Computed values

Task: estimate the B2GP-PLYP-D3(BJ)//ωB97X-D3(BJ) result for the electron-attachment-induced fragmentation of vapor-phase WCl₃ into WCl₂⁻ and neutral Cl (remark: not checked against measurements; a ground state's spin is unsure).
Answer: 0 K thermochemical threshold energy 2.47 eV

Task: estimate the ωB97M-V/SMD//B3LYP-D4 with 12 explicit outer waters result for the singly charged C₄H₆NO₄ anion in the aqueous phase (singlet, protonated at amine N; ligand, in any protonation state: iminodiacetate).
Answer: ⟨Σq_IAO⟩ of the outer waters -0.45 e

Task: estimate the r2SCAN+rVV10 result for ZrO₂ with the monoclinic P21/c structure and dual cation substitution by In (3.12%) and Ta (3.12%) (0 GPa, Zr₃₀InTaO₆₄ quasirandom supercell, single configuration) (remark: not checked against measurements).
Answer: min(apc, bpc, cpc) 5.123 Å, intermediate pseudocubic lattice parameter 5.228 Å and length of the longest pseudocubic cell edge 5.286 Å

Task: estimate the r2SCAN meta-GGA result for an O atom (bonded to 2 In and 2 Zn at 1.96 to 2.19 Å) in amorphous indium zinc oxide with an atomic In:Zn ratio of 1:3 (defect-free, melt-quenched sample 3) (remark: such values missed their lab check; a learned potential made the glass).
Answer: ¹⁷O quadrupole coupling constant (C_Q) -1.95 MHz and quadrupolar asymmetry 0.47

Q: What does r2SCAN on r2SCAN+rVV10 geometries give for an N atom (bonded to H and 2 C, and to Si of the surface) of intact adsorbed HNMe2 on (111)-oriented CoSi₂ with a bare surface ending in the atomic planes Si, Co, Si (surface concentration Γ = 0.91 nm⁻²)?
A: The Q_Bader of N (ground state) is -1.35 e, the atoms-in-molecules (AIM) charge on N with the core vacancy present and its charge counted is -1.30 e and the number of electrons gained by the adsorbate on core-hole formation from Bader analysis, which overestimates the charge transfer is 0.34.

Task: estimate the HSE06 on r2SCAN geometries result for an In atom (bonded to 5 O; 3.70 Å from the defect) at an O vacancy holding one H (charge +1; as H on metal; the missing O was bonded to 1 In, 1 Ga and 2 Zn; nearest metals Zn at 1.9 Å, Zn at 2.0 Å, Ga at 2.9 Å, Ga at 3.0 Å and In at 3.7 Å) in amorphous indium gallium zinc oxide with an atomic ratio of In:Ga:Zn = 4:2:3 (remark: such values missed their lab check, which had only other elements; a learned potential made the glass; includes a lasting rearrangement of the glass).
Answer: indium-115 quadrupolar coupling C_Q 347 MHz

Q: What does DFT-LDA give for polar orthorhombic ZrO₂ containing Sn on 3.12% of cation sites and uncompensated V_O on 3.12% of O sites (fully relaxed, one Zr₃₁SnO₆₂ special quasirandom structure (SQS), single-domain, x_1 along the long axis and x_3 along P, with P referenced to fluorite) (remark: not checked against measurements)?
A: The d33 piezoelectric coefficient is -4.2 pm/V, the d31 piezoelectric coefficient is -0.8 pm/V, the d32 piezoelectric coefficient is -4.1 pm/V, the d15 piezoelectric coefficient is -2.8 pm/V, the d24 piezoelectric coefficient is 9.4 pm/V and the thin-film piezoelectric coefficient d33,f along c, substrate-clamped is -5.93 pm/V.

Task: estimate the rev-vdW-DF2//r2SCAN+rVV10 result for the etch step *TaCl3 + *Cl → TaCl4(g) (the Ta is an adatom, and takes Cl from the terrace) on Cl-covered Ta(110) (3.3 Cl atoms per nm² on the terrace) (1.23 nm² supercell) (remark: not checked against measurements; its electronic state is in doubt).
Answer: ΔE_rxn before desorption of the products 0.86 eV

Q: What does r2SCAN+rVV10 give for the reaction Si-O + HF → Si-F + H-O of one molecule with one Si-O bond in a-SiOₓ (x = 1.5, Si₄₄O₆₆ model) (at one 1.63 Å bond picked as typical, with the attacked Si bonded to 3 O and 1 Si, and the leaving O to 2 Si at an angle of 137° to the bond, with the molecule beside it, before it reacts) (remark: the glass is a bond-switching model)?
A: The d(Si–O) between the attacked and leaving atoms is 1.63 Å, the Si(attacked)–F(molecule) distance is 3.72 Å, the separation between the incoming molecule's F and the transferred H is 0.95 Å and the separation between the departing oxygen and the hydrogen being transferred is 4.12 Å.

Task: estimate the HSE06 ΔSCF on r2SCAN geometries result for a defect pair of a gallium vacancy defect and a hydrogen interstitial defect in β-Ga₂O₃ (charge -2, on the Ga site with 4 O at 1.84 to 1.87 Å, the Ga site with 4 O at 1.84 to 1.87 Å and the Ga site with 4 O at 1.84 to 1.87 Å, atom: O with 1 H at 0.97 Å and 2 Ga at 1.94 Å, 1.0 Å from the defect) (remark: such values missed their lab check).
Answer: O 1s XPS chemical shift vs. the equivalent site in the defect-free crystal 0.64 eV and O 1s binding energy minus its site-averaged value in the defect-free lattice 0.41 eV

Task: estimate the RPBE//rev-vdW-DF2 result for the elementary step CHCHC* → CHC* + CH* on Rh(111) at an N precoverage of 4.0 nm⁻² (supercell area of 1.01 nm²) (remark: not checked against measurements).
Answer: reaction energy with each species adsorbed separately 0.28 eV

Q: What does harmonic transition-state theory on RPBE//rev-vdW-DF2 give for the surface reaction PF₃* → PF₂* + F* on the Si-terminated MnP-type RhSi(011) surface (axes b < a < c)?
A: The log₁₀ of the forward rate constant kf (s⁻¹) at 200 °C is 5.9, the log₁₀ of the forward rate constant kf (s⁻¹) at 300 °C is 7.0, the log₁₀ of the forward rate constant kf (s⁻¹) at 400 °C is 7.8, the log10(k_rev/s⁻¹) at 300 °C, per site at unit coverages is -0.3 and the log10 of the fraction of gas-phase collisions with the surface that lead to reaction at 300 °C is -5.0.

Q: What does r2SCAN meta-GGA give for a free-standing (0001) nanofilm (thickness 1.75 nm) of Mo1 P1 (P-6m2, No. 187) (11 atomic layers thick, Mo-terminated top and bottom, top side covered with 5.5 ordered H adatoms per nm², current in the [11-20] direction at 300 K) (remark: not checked against measurements)?
A: The ballistic Landauer conductance per width is 11.9 G₀/nm, the ballistic conductance normalised to cross-sectional area is 0.527 ×10¹⁵ S/m², the ballistic conductance per area normalized to the bulk value is 0.879, the conductivity relative to bulk at the same constant relaxation time is 0.519 and the ballistic conductance relative to the clean film along the same crystal direction is 0.952.

Task: estimate the r2SCAN with HSE06 band edges result for silicon-site cerium in sinoite (Si₂ON₂) (best-case growth conditions for incorporation, μ_Ce = -3.86 eV and μ_Si = -1.6 eV with the elemental standard states as zero) (remark: not converged with the cell's size; an unsure finite-size correction; not checked against measurements).
Answer: defect formation energy of the +4 charge state for EF at the valence band edge 4.11 eV, defect formation energy of the +3 charge state for EF at the valence band edge 4.36 eV, defect formation energy of the -3 charge state for EF at the valence band edge 20.43 eV and defect formation energy of the -4 charge state for EF at the valence band edge 27.95 eV

Task: estimate the rev-vdW-DF2 result for Sn interstitial inside the layer of free-standing monolayer 1T-SnSe₂.
Answer: stable defect charge q (EF = midgap) 1 e

Q: What does ωB97M-V//ωB97X-D3(BJ) give for gaseous Sb(NMe2)2⁺ (cation of: bis(dimethylamido)antimony)?
A: The 2S+1 (ground state) is 1.

Task: estimate the B3LYP-D4/C-PCM with no outer waters result for [Pb(NH₂OH)(H₂O)₅]2+ in water (distorted pentagonal pyramidal, singlet, ligand bound by 1 O on N, protonated at amine N; ligand, in any protonation state: hydroxylamine).
Answer: oxygen–hydrogen bond length for the most positive hydrogen 0.971 Å, ZPVE 423.3 kJ/mol and number of atoms coordinated to Pb 6

Task: estimate the DFT (PBEsol) result for S migration by the vacancy mechanism in monoclinic HfO2 (P21/c) (path: the lowest for long-range travel within one plane, on O's site, paired with a vacancy of O, charge +2) (remark: a rival form or path lies close; not checked against measurements).
Answer: pressure derivative of the migration barrier, dE_m/dP 2.4 Å3, strain derivative of the migration barrier for biaxial strain in the (001) plane (tensile positive) -5 meV/% and change in migration barrier per unit tensile strain, uniaxial stress along [100] 51 meV/%

Task: estimate the r2SCAN meta-GGA result for GaN (P63mc) with Ge on 1.39% of the N sites (6.1×10²⁰ cm⁻³) (periodic array of neutral dopants, at the undoped r2SCAN lattice, no spin-orbit coupling) (remark: not checked against measurements; one dopant per cell can't show mixed charge states).
Answer: free-carrier-to-dopant ratio n_free/N_dop (carriers in host bands) 0.00

Task: estimate the rev-vdW-DF2 result for HCHO* → CH₂* + O* on the Al-terminated Al₃Ti(110) surface (remark: this method missed its lab check).
Answer: forward activation barrier from the adsorbed reactant 0.40 eV and Ea,app (from the gas-phase reactant) -1.20 eV

Q: What does LAK ΔSCF on r2SCAN geometries give for an O atom (neighbours Ga at 1.96 Å (which has 4 O), Ga at 1.97 Å (5 O), In at 2.43 Å (6 O), In at 2.44 Å (7 O); 2.55 Å from the defect) at interstitial H (charge -1; as H on metal; nearest metals Ga at 1.7 Å, In at 1.9 Å, In at 3.0 Å, Ga at 3.0 Å and In at 3.2 Å) in amorphous indium gallium zinc oxide with an atomic ratio of In:Ga:Zn = 2:1:2 (remark: not checked against measurements; a learned potential made the glass; usually not the lowest form at this charge; without the cell's charged background, about 0.2 eV higher per unit of positive charge)?
A: The O 1s chemical shift in binding energy, referenced to the average of all O sites in the defect-free film is -0.73 eV.

Q: What does HSE06 band edges on the r2SCAN+rVV10 line-up give for a shorted capacitor of polar (Pca21) Hf0.5Zr0.5O2 (111) between Ru(0001) electrodes (6 cation planes thick, ordered alloy, hcp Ru strained to fit the film, abrupt single-domain model, polarization counted from cubic fluorite, with 1/2 O removed and 1/2 F added for each outermost cation at its top interface, polarized away from the top interface) (remark: this method missed its lab check)?
A: The EC − EF at the interface that the polarisation points away from is 2.02 eV, the φBn at the interface where P points from the film into the electrode is 2.47 eV, the EF − EV at the interface that the polarisation points away from is 3.71 eV and the p-type SBH (polarization into the interface) is 3.26 eV.

Task: estimate the a collision-limit estimate on ωB97M(2)//PBE0-D3(BJ) result for the gas-phase reaction Co(CO)2(NO)(thf) → Co(CO)(NO)(thf) + CO (thf: tetrahydrofuran) (remark: not checked against measurements; the functionals disagree widely).
Answer: upper limit of log10 k∞ (k∞ in s⁻¹) at 200 °C -0.5, upper limit of log10 k∞ (k∞ in s⁻¹) at 300 °C 2.7 and upper limit of log10 k∞ (k∞ in s⁻¹) at 400 °C 5.0

Q: What does PBE0-D3(BJ)//ωB97X-D3(BJ) give for electron-impact cracking of Ru(C₂H₄)(CO)₃ gas to Ru(C₂H₄)(CO)₂⁺ + CO + 2e⁻ (remark: not checked against measurements)?
A: The 0 K thermochemical threshold energy is 8.90 eV.